First-principles data

Compound & Symmetry & Case & Method & Remark & Result \\
\hline
rutile SnO2 & P42/mnm & +0.75% uniaxial strain along [001] & revPBE & - & strain energy per atom 0.566 meV atom⁻¹; tension-positive uniaxial stress 1.824 GPa \\
Ge3Si3N8 & Pm & +1.5% biaxial strain in the (100) plane, other dimensions held & DFT-PBE & - & strain energy per atom 7.537 meV atom⁻¹; avg. in-plane stress (+ = tension) 6.872 GPa \\
Al$_3$As$_4$In$_4$P$_3$ & R3m & under biaxial strain of +0.5% in the (0001) plane & PET-OMat-S (machine-learned potential) & - & strain energy per atom 0.510 meV atom⁻¹; avg. in-plane stress (+ = tension) 0.633 GPa \\
CuPt-ordered Ga$_{0.5}$Al$_{0.5}$As & - & under uniaxial strain of -4.5% in the [0001] direction & DFT-PBEsol & - & strain energy per atom 18.65 meV atom⁻¹; tension-positive uniaxial stress -5.683 GPa \\
w-BN & P63mc & +1.5% biaxial strain in the (0001) plane & PET-OMAD-S (machine-learned potential) & - & strain energy per atom 8.268 meV atom⁻¹; avg. in-plane stress (+ = tension) 14.48 GPa \\
ordered WGe$_{0.5}$Si$_{1.5}$ & Cmmm & under uniaxial strain of -3% in the [100] direction & SevenNet-0 (machine-learned potential) & - & strain energy per atom 5.210 meV atom⁻¹; tension-positive uniaxial stress -3.982 GPa \\
HfPtS$_4$ & P2/m & under biaxial strain of +0.75% in the (100) plane & DFT (LDA) & - & strain energy per atom 0.948 meV atom⁻¹; avg. in-plane stress (+ = tension) 1.134 GPa \\
ordered InP$_{0.6}$As$_{0.4}$ & I$\bar{4}$m2 & under uniaxial strain of +1% in the [100] direction & GFN1-xTB (tight binding) & - & strain energy per atom 0.466 meV atom⁻¹; tension-positive uniaxial stress 0.586 GPa \\
Hf$_4$S$_3$Se$_2$Te$_3$ & - & sheet, biaxial in-plane strain ε = -2% & PET-MAD-S 1.6 (machine-learned potential) & - & strain energy per atom 7.874 meV atom⁻¹; average in-plane stress (tensile positive) -1.581 N/m \\
SiO2 & P6222 & -3.6% uniaxial strain along [1-100], other dimensions held & Vashishta (force field) & - & strain energy per atom 4.686 meV atom⁻¹; tension-positive uniaxial stress -3.119 GPa \\
ordered GaP$_{0.875}$As$_{0.125}$ & F$\bar{4}$3m & under biaxial strain of +1.5% in the (111) plane & DFT-PBE & - & strain energy per atom 4.491 meV atom⁻¹ \\
S$_2$W & - & sheet, uniaxial strain of +1% parallel to the shortest primitive vector & rSCAN & - & strain energy per atom 1.245 meV atom⁻¹; uniaxial membrane stress (negative in compression) 1.425 N/m \\
Br$_6$Cs$_2$PbSn & P4/mmm & under biaxial strain of -2.4% in the (110) plane & PET-OMat-S (machine-learned potential) & - & strain energy per atom 5.040 meV atom⁻¹; avg. in-plane stress (+ = tension) -0.825 GPa \\
A15 GaNb$_3$ & - & under uniaxial strain of -3% in the [001] direction & PET-OMAD-S (machine-learned potential) & - & strain energy per atom 9.519 meV atom⁻¹; tension-positive uniaxial stress -6.385 GPa \\
O$_6$RuSr$_2$Ti & I4/m & under biaxial strain of -2% in the (110) plane & SevenNet-0 (machine-learned potential) & - & strain energy per atom 9.174 meV atom⁻¹; avg. in-plane stress (+ = tension) -6.123 GPa \\
CaO & - & (001) plane strained biaxially by +3%, remaining dimensions unchanged & rigid-ion Morse (force field) & - & strain energy per atom 20.88 meV atom⁻¹; avg. in-plane stress (+ = tension) 7.412 GPa \\
ordered Hf$_{0.6}$Zr$_{0.4}$C & R$\bar{3}$m & shear strain of +1.8% between the [0001] and [1$\bar{1}$00] directions & PET-OMat-S (machine-learned potential) & - & strain energy per atom 2.243 meV atom⁻¹; shear stress σ$_s$ 3.147 GPa \\
γ-GaSe & R3m & under biaxial strain of +2% in the (0001) plane & SevenNet-0+D3(BJ) (machine-learned potential) & - & strain energy per atom 6.006 meV atom⁻¹; avg. in-plane stress (+ = tension) 1.864 GPa \\
ordered Ga$_{0.5}$Al$_{0.5}$P & P$\bar{4}$m2 & under uniaxial strain of +3% in the [100] direction & GFN1-xTB (tight binding) & - & strain energy per atom 5.855 meV atom⁻¹; tension-positive uniaxial stress 2.819 GPa \\
BiLi$_2$O$_6$Sb & R3 & under biaxial strain of +1.6% in the (0001) plane & PET-OMAD-S (machine-learned potential) & - & strain energy per atom 4.889 meV atom⁻¹; avg. in-plane stress (+ = tension) 4.076 GPa \\
ordered Ba₀.₅Ca₀.₅TiO₃ & P4/mmm, #123 & (110) in-plane biaxial strain of +4.5%, no out-of-plane cell relaxation & rigid-ion Morse (force field) & - & strain energy per atom 54.74 meV atom⁻¹; avg. in-plane stress (+ = tension) 14.40 GPa \\
ordered CoGe$_{0.25}$Si$_{0.75}$ & R3 & (0001) plane strained biaxially by -2.25%, remaining dimensions unchanged & GFN1-xTB (tight binding) & - & strain energy per atom 16.98 meV atom⁻¹; avg. in-plane stress (+ = tension) -11.20 GPa \\
AlAsGa$_3$P$_3$ & Cm & under biaxial strain of +0.8% in the (001) plane & PET-OMAD-S+D3(BJ) (machine-learned potential) & - & strain energy per atom 0.984 meV atom⁻¹; avg. in-plane stress (+ = tension) 0.928 GPa \\
RuPtInSb & Cm & -1.2% biaxial strain in the (001) plane & SevenNet-l3i5 (machine-learned potential) & - & strain energy per atom 2.356 meV atom⁻¹; avg. in-plane stress (+ = tension) -1.552 GPa \\
orthorhombic HfZr₂NbO₈ & Pmm2 & biaxial ε_∥ = +1.2%, (001) plane & DFT-PBE & - & strain energy per atom 5.181 meV atom⁻¹; avg. in-plane stress (+ = tension) 6.358 GPa \\
ordered GeS$_{0.5}$Se$_{0.5}$ & Pmn2$_1$ & shear strain of +1.2% between the [100] and [001] directions & DFT-PBE & doubtful: it includes the strain energy of another functional's geometry & strain energy per atom 0.313 meV atom⁻¹ \\
NbWMo2 & Pm & -2% biaxial strain in the (001) plane & PET-OMAD-S (machine-learned potential) & - & strain energy per atom 13.25 meV atom⁻¹; avg. in-plane stress (+ = tension) -6.746 GPa \\
H & Cmmm & +1.5% shear strain between [010] and [100] & PET-OMAD-S+D3(BJ) (machine-learned potential) & doubtful: it relaxed to a cell whose proportions differ from the given one's by over 8% & strain energy per atom 0.001 meV atom⁻¹; shear stress σ$_s$ 0.011 GPa \\
CuTa & R$\bar{3}$m & under biaxial strain of +1.5% in the (0001) plane & PET-MAD-S 1.6 (machine-learned potential) & - & strain energy per atom 7.090 meV atom⁻¹; avg. in-plane stress (+ = tension) 4.563 GPa \\
Se$_{10}$Ta$_3$V & Cm & under biaxial strain of +2% in the (001) plane & MACE-MPA-0 (machine-learned potential) & doubtful: it relaxed to a cell whose proportions differ from the given one's by over 8% & strain energy per atom 3.074 meV atom⁻¹; avg. in-plane stress (+ = tension) 0.786 GPa \\
Li$_2$MgO$_4$Zr & I$\bar{4}$m2 & under uniaxial strain of +0.8% in the [001] direction & optB86b-vdW & - & strain energy per atom 0.099 meV atom⁻¹; tension-positive uniaxial stress 0.793 GPa \\
CGe$_3$Si$_2$Sn$_2$ & Cm & under biaxial strain of +1.5% in the (100) plane & PET-OMat-S (machine-learned potential) & - & strain energy per atom 3.896 meV atom⁻¹; avg. in-plane stress (+ = tension) 1.845 GPa \\